Calculated properties

DFT-r2SCAN run on PtCd4 [Im-3m], no spin finished: density = 8.89 g/cm³, cohesive energy = 2.25 eV/atom, states at Fermi level = 0.229 per eV per atom
r2SCAN+rVV10 run on VLa2Te4 [Imma, #74] finished: density = 5.98 g/cm³, energy above competing phases = 172 meV/atom, cohesive energy = 4.70 eV/atom
DFT-PBEsol run on ZnCo5Mg6 [Imma, #74] finished: bulk modulus = 78 GPa
DFT-PBEsol run on Sc2GaAl [Fm-3m] finished: shear modulus = 39 GPa, Young's modulus = 101 GPa
r2SCAN+U run on Pb3Fe4O9 [R-3], (0001) surface finished: surface energy = 0.91 J/m2
r2SCAN+rVV10 run on ZrSeS2 [P21/m] finished: formation energy = -1.33 eV/atom
DFT-r2SCAN run on Rh2Si3Bi [Pm] finished: density = 7.61 g/cm³, energy above competing phases = 71 meV/atom, cohesive energy = 5.03 eV/atom, states at Fermi level = 0.24 per eV per atom
PET-OMat, harmonic, on a structure that the potential relaxed and DFT didn't run on Cu2SiO6Se [P-1, #2] finished: lowest optical phonon at Γ (negative if imaginary) by a learned potential = 15 cm⁻¹, highest phonon at Γ without the LO shift by a learned potential = 1224 cm⁻¹, lowest phonon among the waves that double the cell (negative if imaginary) by a learned potential = 8 cm⁻¹, most imaginary phonon (negative, or 0 if there is none) by a learned potential = 0 cm⁻¹, top of the phonon spectrum by a learned potential = 1224 cm⁻¹, mean phonon frequency by a learned potential = 380 cm⁻¹